Pt5Ni3 (R-3m) by EAM (force field) -> stiffness matrix element C44 57.72 GPa, VRH Poisson's ratio 0.374, vL (polycrystal) 4.216 km/s, aggregate shear-wave velocity VS 1.893 km/s, elastic-constant Debye temperature TD 268.3 K
tetragonal UAsSe (P4/nmm, No. 129) by MACE-MPA-0 (machine-learned potential) -> stiffness matrix element C44 52.95 GPa, VRH Poisson's ratio 0.249, vL (polycrystal) 3.866 km/s, aggregate shear-wave velocity VS 2.236 km/s, elastic-constant Debye temperature TD 264.3 K
rhombohedral InGa4As3Sb2 (R3m, No. 160) by PET-OMat-S (machine-learned potential) -> stiffness matrix element C44 26.08 GPa, VRH Poisson's ratio 0.255, Vickers hardness predicted by an empirical model 4.419 GPa, vL (polycrystal) 4.130 km/s, aggregate shear-wave velocity VS 2.370 km/s, elastic-constant Debye temperature TD 259.7 K
tetragonal Hg5S2Te3 (I-4m2, No. 119) by PBEsol -> stiffness matrix element C44 15.35 GPa, VRH Poisson's ratio 0.378, vL (polycrystal) 2.869 km/s, aggregate shear-wave velocity VS 1.272 km/s, elastic-constant Debye temperature TD 136.3 K
tetragonal CrNi2AuN (P4/mmm, No. 123) by r²SCAN (remark: not the ground state; doubtful) -> stiffness matrix element C44 68.27 GPa, VRH Poisson's ratio 0.334, vL (polycrystal) 5.258 km/s, aggregate shear-wave velocity VS 2.623 km/s, elastic-constant Debye temperature TD 386.4 K
rhombohedral SrGeCl6 (R-3m, No. 166) by PET-MAD-S 1.6 (machine-learned potential) -> stiffness matrix element C44 12.64 GPa, VRH Poisson's ratio 0.275, vL (polycrystal) 3.134 km/s, aggregate shear-wave velocity VS 1.747 km/s, elastic-constant Debye temperature TD 187.5 K
tetragonal GeCO4 (I-4, No. 82) by optB88-vdW -> stiffness matrix element C44 51.34 GPa, median energy of optical transitions 10.13 eV, VRH Poisson's ratio 0.264, vL (polycrystal) 5.539 km/s, aggregate shear-wave velocity VS 3.138 km/s, elastic-constant Debye temperature TD 465.2 K
tetragonal Pt5Sn2 (P4/mmm, No. 123) by PET-OMat-S (machine-learned potential) -> stiffness matrix element C44 65.76 GPa, VRH Poisson's ratio 0.352, vL (polycrystal) 3.915 km/s, aggregate shear-wave velocity VS 1.873 km/s, elastic-constant Debye temperature TD 239.1 K
MnGe2SeTe2 (I4/mmm) by PBEsol (remark: not the ground state) -> stiffness matrix element C44 23.04 GPa, maximum local spin moment 4.428 Bohr magnetons, VRH Poisson's ratio 0.221, vL (polycrystal) 4.162 km/s, aggregate shear-wave velocity VS 2.490 km/s, elastic-constant Debye temperature TD 285.9 K
trigonal In2Al4PSb5 (P3m1, No. 156) by PET-MAD-S 1.6 (machine-learned potential) -> stiffness matrix element C44 21.18 GPa, VRH Poisson's ratio 0.290, Vickers hardness predicted by an empirical model 3.801 GPa, vL (polycrystal) 4.319 km/s, aggregate shear-wave velocity VS 2.348 km/s, elastic-constant Debye temperature TD 252.1 K
rhombohedral Al2PAs (R3m, No. 160) by GFN1-xTB (tight binding) -> stiffness matrix element C44 29.33 GPa, VRH Poisson's ratio 0.290, Vickers hardness predicted by an empirical model 5.061 GPa, vL (polycrystal) 6.056 km/s, aggregate shear-wave velocity VS 3.291 km/s, elastic-constant Debye temperature TD 393.5 K
tetragonal Ru2CuNiAl4 (P4mm, No. 99) by PET-OMat-S (machine-learned potential) -> stiffness matrix element C44 98.34 GPa, VRH Poisson's ratio 0.279, vL (polycrystal) 6.289 km/s, aggregate shear-wave velocity VS 3.482 km/s, elastic-constant Debye temperature TD 489.2 K
LiAgAl2Se4 (I-4) by MACE-MPA-0 (machine-learned potential) -> stiffness matrix element C44 24.90 GPa, VRH Poisson's ratio 0.320, vL (polycrystal) 3.958 km/s, aggregate shear-wave velocity VS 2.039 km/s, elastic-constant Debye temperature TD 233.7 K
trigonal Nb3W2Mo4 (P-3m1, No. 164) by r²SCAN -> stiffness matrix element C44 132.9 GPa, VRH Poisson's ratio 0.309, vL (polycrystal) 5.858 km/s, aggregate shear-wave velocity VS 3.078 km/s, elastic-constant Debye temperature TD 403.7 K
trigonal CoAu2Sn2 (P3m1, No. 156) by PET-OMat-S (machine-learned potential) (remark: doubtful: it relaxed to a cell whose proportions differ from the given one's by over 8%) -> stiffness matrix element C44 30.27 GPa, VRH Poisson's ratio 0.388, vL (polycrystal) 2.849 km/s, aggregate shear-wave velocity VS 1.218 km/s, elastic-constant Debye temperature TD 150.1 K
tetragonal Pd5SnPb (P4/mmm, No. 123) by PET-OMAD-S (machine-learned potential) -> stiffness matrix element C44 61.46 GPa, VRH Poisson's ratio 0.346, vL (polycrystal) 4.152 km/s, aggregate shear-wave velocity VS 2.015 km/s, elastic-constant Debye temperature TD 259.8 K